Calculations on neutral interstitial Ga (Gaᵢ) in Zr₄FeGa [P4/mcc, No. 124] (simulation box of 24 atoms) with DFT-HSE06 yield a DOS within ~0.4 eV of EF of 0.756 states/eV per atom.
Calculations on Co₅Si₃ [P6₃/mcm, No. 193] with r2SCAN+rVV10 yield a DOS within ~0.4 eV of EF of 0.639 states/eV per atom, a spin polarisation of the electronic states near the Fermi level of -52.23 % and a highest spin moment of any atom of 1.098 μB.